Calculated properties

PbCuF$_4$ in I4/mcm, No. 140 | r²SCAN+U | formation enthalpy: -2.23 eV per atom
Ti$_2$V$_4$Ga$_3$N$_3$ in C2/c, No. 15 | r2SCAN | formation enthalpy: -1.03 eV per atom
Pt$_3$RhTe$_8$ in R$\bar{3}$m, No. 166 | r²SCAN+rVV10 | formation enthalpy: -0.41 eV per atom
La$_2$Au in C2/m, No. 12 | r2SCAN | formation enthalpy: -0.59 eV per atom
La$_2$Pt$_4$GeAs$_3$ in P$\bar{4}$m2, No. 115 | r2SCAN | formation enthalpy: -1.02 eV per atom
CsErP$_2$O$_7$ in P2$_1$/c, No. 14 | r2SCAN | formation enthalpy: -2.94 eV per atom
CsYPuBr$_6$ in P$\bar{3}$1c, No. 163 | r²SCAN+rVV10 | formation enthalpy: -2.00 eV per atom
BaBi3 in C2/m | r²SCAN+rVV10 | formation enthalpy: -0.59 eV per atom
La$_3$Ni$_2$ in R$\bar{3}$c, No. 167 | r2SCAN | formation enthalpy: -0.18 eV per atom
Na$_2$CrCl$_6$ in P2$_1$/c, No. 14 | r²SCAN+U | formation enthalpy: -1.48 eV per atom
Cs$_4$PtTe in P4/mmm, No. 123 | r2SCAN | formation enthalpy: -0.66 eV per atom
La$_4$Rh in Pm, No. 6 | r2SCAN | formation enthalpy: -0.36 eV per atom
LiTl$_3$F$_6$ in Fm$\bar{3}$m, No. 225 | r2SCAN | formation enthalpy: -2.23 eV per atom
K$_3$PmDy$_2$S$_6$ in C2/m, No. 12 | r²SCAN+rVV10 | formation enthalpy: -2.19 eV per atom
Rb$_2$CuMoSe$_4$ in Fddd, No. 70 | r²SCAN+rVV10 | formation enthalpy: -0.86 eV per atom
C$_{10}$H$_{17}$N$_3$PbS$_2$ in P$\bar{1}$, No. 2 | r²SCAN+rVV10 | formation enthalpy: -0.13 eV per atom
Y$_2$PdZn$_2$ in C2/m, No. 12 | r2SCAN | formation enthalpy: -0.58 eV per atom
AgGaGe$_2$O$_6$ in C2/c, No. 15 | r2SCAN | formation enthalpy: -1.57 eV per atom
Ba$_2$IrH$_5$ in I4mm, No. 107 | r2SCAN | formation enthalpy: -0.67 eV per atom
KBiGeO$_4$ in P2$_1$/m, No. 11 | r2SCAN | formation enthalpy: -1.67 eV per atom
Y$_4$Rh$_{12}$Si in Im$\bar{3}$m, No. 229 | r2SCAN | formation enthalpy: -0.67 eV per atom
C$_{14}$H$_{15}$NO$_2$S in P$\bar{1}$, No. 2 | r²SCAN+rVV10 | formation enthalpy: -0.14 eV per atom
K$_2$BaSbH in P4/mmm, No. 123 | r²SCAN+rVV10 | formation enthalpy: -0.73 eV per atom
CaNi$_4$Cu in P$\bar{6}$m2, No. 187 | r2SCAN | formation enthalpy: -0.09 eV per atom